Simulation summary

- TaTlF8 in Amm2: r2SCAN (remark: doubtful) hole mass (harmonic mean over directions) 0.887 m_e
- LaAlCl6 in C2: PBEsol (remark: doubtful) hole mass (harmonic mean over directions) 5.284 m_e
- Bi3AsS2Te4 in R3m: rev-vdW-DF2 (remark: doubtful: the gap is so narrow that the bands may be inverted) hole mass (harmonic mean over directions) 0.178 m_e
- spinel Al2CdO4, pressure: 4 GPa: HLE17 (remark: doubtful) hole mass (harmonic mean over directions) 0.948 m_e
- LuOH in R-3m: GAM (remark: doubtful) hole mass (harmonic mean over directions) 0.845 m_e
- Al7P4Sb3 in R3: SG4 hole mass (harmonic mean over directions) 0.296 m_e
- Al2Ti2O7 in C2/c: r2SCAN (remark: doubtful) hole mass (harmonic mean over directions) 2.899 m_e
- CsBrCl2 in P63/mmc, +1% biaxial strain in the (0001) plane: vdW-DF (remark: doubtful) hole mass (harmonic mean over directions) 2.419 m_e
- ordered Ba0.75Sr0.25NiO2 in Imm2, +0.5% [001] uniaxial strain: r2SCAN (remark: doubtful) hole mass (harmonic mean over directions) 1.303 m_e
- InRbI4O12 in C2, under biaxial strain of +0.5% in the (001) plane: PBEsol (remark: doubtful) hole mass (harmonic mean over directions) 2.374 m_e
- β-quartz SiO2, -1.6% [0001] uniaxial strain: PBEsol (remark: doubtful) hole mass (harmonic mean over directions) 2.415 m_e
- Ga2Te5 in I4/m: optB88-vdW hole mass (harmonic mean over directions) 0.464 m_e
- IrMgKCl6 in P312: PBEsol hole mass (harmonic mean over directions) 3.020 m_e, shear modulus (Hill average) 9.46 GPa, Young's modulus (Hill average) 24.57 GPa, elastic constant C11 44.56 GPa, elastic constant C12 17.96 GPa
- C6HI2N3O6 in C2, pressure: 1.5 GPa: TASK (remark: doubtful) hole mass (harmonic mean over directions) 2.316 m_e
- ordered K0.5Li0.5Sn2Cl5 in I422: PBEsol hole mass (harmonic mean over directions) 1.201 m_e
- ReRb3O4 in Imm2, constrained to the Cs3ReO4 lattice: PBEsol hole mass (harmonic mean over directions) 3.110 m_e
- Al3Ga4As7 in R3, pressure: 2 GPa: SOGGA hole mass (harmonic mean over directions) 0.168 m_e
- C20H10N2 in P-1, pressure: 2 GPa: SCC-DFTB+LJ (tight binding) (remark: doubtful) hole mass (harmonic mean over directions) 6.865 m_e
- rutile SnO2 in P42/mnm, -3% biaxial strain in the (100) plane: WC hole mass (harmonic mean over directions) 1.969 m_e, energy relative to the unstrained cell 14.29 meV/atom, mean in-plane stress, positive in tension -6.140 GPa
- GaLaN2 in P3_121, -2.4% [0001] uniaxial strain: r2SCAN hole mass (harmonic mean over directions) 1.329 m_e, energy relative to the unstrained cell 5.032 meV/atom, uniaxial stress, positive in tension -4.348 GPa
- WInLaO6 in P312: PBEsol (remark: doubtful) hole mass (harmonic mean over directions) 1.906 m_e
- AlIn5P5Sb in Pmm2, -1% [100] uniaxial strain: r2SCAN hole mass (harmonic mean over directions) 0.353 m_e, energy relative to the unstrained cell 0.796 meV/atom, uniaxial stress, positive in tension -0.957 GPa
- Zn3PbSSe3 in Pmm2, +0.5% [010] uniaxial strain: HSE06 (remark: doubtful) hole mass (harmonic mean over directions) 0.655 m_e
- NaAlGeSe4 in I-4: HSEsol (remark: doubtful) hole mass (harmonic mean over directions) 1.246 m_e